CH4Co2O7P2 (C2/c)
functional: r2SCAN+rVV10
formation energy from the elements: -1.44 eV atom⁻¹

monoclinic Ni3AsP (P21/c)
functional: DFT (r2SCAN)
principal EFG component V_zz at the As site: -8.31 ×10²¹ V/m²
As-site field-gradient asymmetry parameter: 0.53
magnitude of C_Q(As): 62.5 MHz
highest NQR transition frequency for As: 32.7 MHz
principal EFG component V_zz at the P site: 2.80 ×10²¹ V/m²
P-site field-gradient asymmetry parameter: 0.37